DFT results

compound; space group; case; theory; theoretical largest gap near EF [eV]; theoretical energy gap between occupied and unoccupied states [eV]
Pd2Te2SeS; P21; neutral S-on-Te antisite (site 1 of 2), 24-atom cell; hybrid DFT (HSE06); 0.630; 0.630